First-principles data

crystal  case  theory  remark  result
a 3-atom Rh cluster on bare AlN(10-10)  lowest form found, unreacted with the surface  r2SCAN+rVV10  this method missed its lab check  per-atom dissociation energy of the supported cluster into isolated adatoms 0.64 eV; energy to remove one atom from the cluster as an isolated adatom 0.92 eV; E/atom above the bulk metal 1.78 eV; Eb/n relative to isolated gas-phase atoms (positive = bound) 4.01 eV
Ir_2 cluster on a 1T-PtSe₂ monolayer  lowest-energy isomer identified, without surface reaction  r2SCAN+rVV10  this method missed its lab check; rests on an intact structure that is metastable against reacting with the surface; the flat form isn't level  per-atom dissociation energy of the supported cluster into isolated adatoms 0.75 eV; energy to remove one atom from the cluster as an isolated adatom 1.51 eV; E/atom above the bulk metal 3.94 eV; Eb/n relative to isolated gas-phase atoms (positive = bound) 3.64 eV
supported cluster of 3 rhodium atoms on bare β-Si₃N₄(0001)  lowest-energy isomer identified, without surface reaction  r2SCAN+rVV10  this method missed its lab check; the surface is metastable, as it has a lower form  per-atom dissociation energy of the supported cluster into isolated adatoms 0.26 eV; energy to remove one atom from the cluster as an isolated adatom 0.53 eV; E/atom above the bulk metal 0.48 eV; Eb/n relative to isolated gas-phase atoms (positive = bound) 5.31 eV
Ni2 cluster adsorbed on the bare WC(0001) surface with W termination  lowest-energy isomer identified, without surface reaction  r2SCAN+rVV10  this method missed its lab check  per-atom dissociation energy of the supported cluster into isolated adatoms 0.06 eV; energy to remove one atom from the cluster as an isolated adatom 0.11 eV; E/atom above the bulk metal 0.24 eV; Eb/n relative to isolated gas-phase atoms (positive = bound) 4.61 eV
adsorbed Mo cluster of size n = 3 on Pt(111)  lowest-energy isomer identified, without surface reaction  RPBE  the same calculation in r2SCAN+rVV10 missed its lab check  per-atom dissociation energy of the supported cluster into isolated adatoms 0.38 eV; energy to remove one atom from the cluster as an isolated adatom 0.92 eV; E/atom above the bulk metal 0.97 eV; Eb/n relative to isolated gas-phase atoms (positive = bound) 4.68 eV
adsorbed Ru cluster of size n = 2 on Ir(111)  lowest-energy isomer identified, without surface reaction  PBEsol  the same calculation in r2SCAN+rVV10 missed its lab check  per-atom dissociation energy of the supported cluster into isolated adatoms 0.40 eV; energy to remove one atom from the cluster as an isolated adatom 0.80 eV; E/atom above the bulk metal 1.69 eV; Eb/n relative to isolated gas-phase atoms (positive = bound) 6.07 eV
5-atom Ag cluster on Ru(0001), with a full layer of H in fcc hollows  lowest-energy isomer identified, without surface reaction  PBEsol  the same calculation in r2SCAN+rVV10 missed its lab check  per-atom dissociation energy of the supported cluster into isolated adatoms 0.41 eV; energy to remove one atom from the cluster as an isolated adatom 0.44 eV; E/atom above the bulk metal 0.71 eV; Eb/n relative to isolated gas-phase atoms (positive = bound) 2.38 eV; binding energy relative to separate adsorbed clusters of 3 and 2 atoms (positive if bound) 0.82 eV
a 2-atom W cluster on bare α-Al2O3(0001)  lowest form found, unreacted with the surface  r2SCAN+rVV10  this method missed its lab check  per-atom dissociation energy of the supported cluster into isolated adatoms 1.46 eV; energy to remove one atom from the cluster as an isolated adatom 2.92 eV; E/atom above the bulk metal 4.65 eV; Eb/n relative to isolated gas-phase atoms (positive = bound) 3.70 eV
Ru_2 on Cl-terminated Si(100)-(2×1), one Cl per dimer atom  best structure found, including reacted configurations  rev-vdW-DF2  the same calculation in r2SCAN+rVV10 missed its lab check; an atom lies within the surface; may include a change of the surface itself; includes the cost of raising sunken adatoms to the surface; it reacts with the surface, and a lower structure may well be missing  per-atom dissociation energy of the supported cluster into isolated adatoms 0.68 eV
Cu3 cluster adsorbed on the clean (1̄11) surface of monoclinic HfO₂  lowest-energy isomer identified, without surface reaction  rev-vdW-DF2  the same calculation in r2SCAN+rVV10 missed its lab check  per-atom dissociation energy of the supported cluster into isolated adatoms 0.86 eV; energy to remove one atom from the cluster as an isolated adatom 0.79 eV; E/atom above the bulk metal 1.47 eV; Eb/n relative to isolated gas-phase atoms (positive = bound) 2.13 eV
adsorbed Pt cluster of size n = 6 on Ti(0001)  lowest-energy isomer identified, without surface reaction  r2SCAN+rVV10  this method missed its lab check; a larger cell may hold a lower, longer shape; the slab's magnetism may be an artefact  per-atom dissociation energy of the supported cluster into isolated adatoms 0.21 eV; energy to remove one atom from the cluster as an isolated adatom 0.24 eV; E/atom above the bulk metal -1.30 eV; Eb/n relative to isolated gas-phase atoms (positive = bound) 7.41 eV; binding energy relative to separate adsorbed clusters of 4 and 2 atoms (positive if bound) 0.39 eV; binding energy relative to separate adsorbed clusters of 3 and 3 atoms (positive if bound) 0.32 eV
Ag_5 cluster adsorbed on Ag(111)  lowest-energy isomer identified, without surface reaction  RPBE  the same calculation in r2SCAN+rVV10 missed its lab check  per-atom dissociation energy of the supported cluster into isolated adatoms 0.16 eV; energy to remove one atom from the cluster as an isolated adatom 0.28 eV; E/atom above the bulk metal 0.32 eV; Eb/n relative to isolated gas-phase atoms (positive = bound) 1.70 eV; binding energy relative to separate adsorbed clusters of 3 and 2 atoms (positive if bound) 0.52 eV
supported In_4 cluster on bare MgO(100)  lowest-energy isomer identified, without surface reaction  r2SCAN+rVV10  this method missed its lab check  per-atom dissociation energy of the supported cluster into isolated adatoms 1.08 eV; energy to remove one atom from the cluster as an isolated adatom 2.01 eV; Eb/n relative to isolated gas-phase atoms (positive = bound) 1.97 eV; binding energy relative to separate adsorbed clusters of 2 and 2 atoms (positive if bound) 1.81 eV
supported Al_5 cluster on bare ZrN(100)  lowest-energy isomer identified, without surface reaction  r2SCAN+rVV10  this method missed its lab check  per-atom dissociation energy of the supported cluster into isolated adatoms 0.18 eV; energy to remove one atom from the cluster as an isolated adatom -0.02 eV; E/atom above the bulk metal -0.01 eV; Eb/n relative to isolated gas-phase atoms (positive = bound) 3.75 eV; binding energy relative to separate adsorbed clusters of 3 and 2 atoms (positive if bound) -0.02 eV
Mo4 on S-deficient monolayer MoS₂ (freestanding, one S vacancy per 16 top S sites)  lowest-energy isomer identified, without surface reaction  HSE06+D3(BJ)//r2SCAN+rVV10  the same calculation in r2SCAN+rVV10 missed its lab check; each separated part has a vacancy of its own; rests on an intact structure that is metastable against reacting with the surface  per-atom dissociation energy of the supported cluster into isolated adatoms -0.48 eV; binding energy relative to separate adsorbed clusters of 2 and 2 atoms (positive if bound) -0.72 eV
a 4-atom Sn cluster on monolayer WSe2  lowest form found, unreacted with the surface  HSE06+D3(BJ)//r2SCAN+rVV10  the same calculation in r2SCAN+rVV10 missed its lab check; the flat form isn't level  per-atom dissociation energy of the supported cluster into isolated adatoms 1.46 eV; Eb/n relative to isolated gas-phase atoms (positive = bound) 2.67 eV; binding energy relative to separate adsorbed clusters of 2 and 2 atoms (positive if bound) 2.44 eV
a 5-atom Mo cluster on bare β-Mo2N(001)  lowest form found, unreacted with the surface  PBEsol  the same calculation in r2SCAN+rVV10 missed its lab check  per-atom dissociation energy of the supported cluster into isolated adatoms 0.83 eV; energy to remove one atom from the cluster as an isolated adatom 0.82 eV; E/atom above the bulk metal 1.42 eV; Eb/n relative to isolated gas-phase atoms (positive = bound) 5.70 eV
a 3-atom Ir cluster on TiN(111), with a full layer of O in the places of the next N  lowest form found, unreacted with the surface  PBEsol  the same calculation in r2SCAN+rVV10 missed its lab check; rests on an intact structure that is metastable against reacting with the surface; a cluster changed between flat and heaped in this method; the flat form may be barely stable, or a saddle; an idealized termination  per-atom dissociation energy of the supported cluster into isolated adatoms 2.15 eV; energy to remove one atom from the cluster as an isolated adatom 3.47 eV; E/atom above the bulk metal 3.98 eV; Eb/n relative to isolated gas-phase atoms (positive = bound) 4.40 eV
adsorbed Al cluster of size n = 4 on Ta(110)  lowest-energy isomer identified, without surface reaction  r2SCAN+rVV10  this method missed its lab check  per-atom dissociation energy of the supported cluster into isolated adatoms 0.32 eV; energy to remove one atom from the cluster as an isolated adatom 0.56 eV; E/atom above the bulk metal -0.55 eV; Eb/n relative to isolated gas-phase atoms (positive = bound) 4.29 eV; binding energy relative to separate adsorbed clusters of 2 and 2 atoms (positive if bound) 0.61 eV
adsorbed Ta cluster of size n = 2 on Cu(111)  lowest-energy isomer identified, without surface reaction  RPBE  the same calculation in r2SCAN+rVV10 missed its lab check  per-atom dissociation energy of the supported cluster into isolated adatoms 1.22 eV; energy to remove one atom from the cluster as an isolated adatom 2.43 eV; E/atom above the bulk metal 2.93 eV; Eb/n relative to isolated gas-phase atoms (positive = bound) 4.55 eV
5-atom Rh cluster on α-cristobalite SiO₂(101) with 4.9 Cl per 100 Å²  lowest-energy isomer identified, without surface reaction  r2SCAN+rVV10  this method missed its lab check; may include a change of the surface itself; rests on an intact structure that is metastable against reacting with the surface  per-atom dissociation energy of the supported cluster into isolated adatoms 1.59 eV; energy to remove one atom from the cluster as an isolated adatom 2.44 eV; E/atom above the bulk metal 2.75 eV; Eb/n relative to isolated gas-phase atoms (positive = bound) 3.04 eV; binding energy relative to separate adsorbed clusters of 3 and 2 atoms (positive if bound) 4.44 eV
a 6-atom Ru cluster on bare rutile TiO2(110)  lowest form found, unreacted with the surface  r2SCAN+rVV10  this method missed its lab check; depends on the slab's thickness  per-atom dissociation energy of the supported cluster into isolated adatoms 1.94 eV; energy to remove one atom from the cluster as an isolated adatom 2.94 eV; E/atom above the bulk metal 2.22 eV; Eb/n relative to isolated gas-phase atoms (positive = bound) 4.45 eV; binding energy relative to separate adsorbed clusters of 4 and 2 atoms (positive if bound) 3.37 eV; binding energy relative to separate adsorbed clusters of 3 and 3 atoms (positive if bound) 3.63 eV
supported Ru_3 cluster on bare RuAl(110)  lowest-energy isomer identified, without surface reaction  r2SCAN+rVV10  this method missed its lab check; the program warned about an electronic state; the slab's magnetism may be an artefact  per-atom dissociation energy of the supported cluster into isolated adatoms 0.22 eV; energy to remove one atom from the cluster as an isolated adatom 0.31 eV; E/atom above the bulk metal 1.36 eV; Eb/n relative to isolated gas-phase atoms (positive = bound) 5.31 eV
Sb_2 cluster on graphene  lowest-energy isomer identified, without surface reaction  rev-vdW-DF2  the same calculation in r2SCAN+rVV10 missed its lab check  per-atom dissociation energy of the supported cluster into isolated adatoms 1.64 eV; energy to remove one atom from the cluster as an isolated adatom 3.29 eV; Eb/n relative to isolated gas-phase atoms (positive = bound) 1.82 eV